DFT results

* CeCu2Si2 [I4/mmm], (100) surface, 4.0 Å thin film: MS-PBEl work function 3.72 eV
* BaSrMgH6 [P3m1]: WC (remark: doubtful) mean electron mass 0.41 electron masses
* PtSn2Nb2S10 [Cm]: HSE06+D3(BJ) computed smallest direct gap 0.477 eV
* Hf3SiC [Cmcm], (110) surface, 9.7 Å thin film: HSE06 hybrid DFT work function 3.64 eV